Computed values

CsCuMoTe4 (I-4) (temperature: 300) was studied in HSE06, where its lattice thermal conductivity along c at 300 K by the Boltzmann equation in HSE06 equals 1.01 W/(m K).

the (20-21) AgPbSc<sub>6</sub> surface (P-6m2) was studied in r2SCAN, where its surface energy equals 1.1 J/m².

Bi<sub>4</sub>CsInZr<sub>3</sub> (P6/mmm) was studied in r²SCAN+rVV10, where its bulk modulus equals 27 GPa.

CdLi<sub>2</sub>S<sub>4</sub>Si (Pmn2<sub>1</sub>) was studied in r2SCAN, where its energy of formation equals -1.1 eV per atom.